Sr$_{2}$ScIr$_{4}$Ge$_{3}$ (P$\bar{4}$m2) | hybrid DFT (HSE06) | density of states within about 0.4 eV of the Fermi level: 0.351 states/eV per atom
2H-niobium disulfide, substitutional Si on the S site ($\mathrm{Si_{S}}$), 1 of 16 replaced | r2SCAN+rVV10 | density of states within about 0.4 eV of the Fermi level: 0.443 states/eV per atom